Computed values

| compound | space group | case | theory | remark | result |
|---|---|---|---|---|---|
| rock-salt tin arsenide | Fm3̄m | - | r²SCAN + Boltzmann transport with electron-phonon scattering | this method missed its lab check on Hall coefficients for a constant mean free path; the phonons aren't converged | ordinary Hall coefficient R_0 in the weak-field limit at 295 K (negative for electron-like carriers) -2.16 ×10⁻¹⁰ m³/C; 295 K carrier Hall mobility (phonon scattering only) 23 cm² V⁻¹ s⁻¹ |
| KC₈ (potassium graphite) | Fddd | r2SCAN-relaxed structure, a < b < c | HSE06 + Boltzmann transport with a constant mean free path | the same calculation in r2SCAN missed its lab check; a component's sign depends on the scattering that is assumed; so anisotropic that a polycrystal's value can lie far from the mean | ordinary low-field Hall coefficient R_H for B ∥ a at 295 K (negative for electrons) -16.5 ×10⁻¹⁰ m³/C; ordinary R_H at 295 K (H ∥ b, low-field limit, negative if electron-like) -2.32 ×10⁻¹⁰ m³/C; low-field ordinary R_H (295 K, H ∥ c) 0.005 ×10⁻¹⁰ m³/C; ordinary R_H at 295 K (low-field limit, directional average, negative if electron-like) -6.26 ×10⁻¹⁰ m³/C |
| Ni2CuSb | Fm-3m | r2SCAN structure | r²SCAN + spin-orbit coupling + Boltzmann transport with a constant mean free path | the same calculation in r2SCAN missed its lab check; the lattice has imaginary phonons at 295 K in one or more functionals | ordinary Hall coefficient R_0 in the weak-field limit at 295 K (negative for electron-like carriers) 0.563 ×10⁻¹⁰ m³/C |
| D019 Mg₃Sn | - | geometry optimized at the r²SCAN level | HSE06 + Boltzmann transport with a constant mean free path | the same calculation in r2SCAN missed its lab check; a component's sign depends on the scattering that is assumed | ordinary low-field Hall coefficient R_H for B ∥ a at 295 K (negative for electrons) -2.52 ×10⁻¹⁰ m³/C; low-field ordinary R_H (295 K, H ∥ c) -0.753 ×10⁻¹⁰ m³/C; ordinary R_H at 295 K (low-field limit, directional average, negative if electron-like) -1.93 ×10⁻¹⁰ m³/C |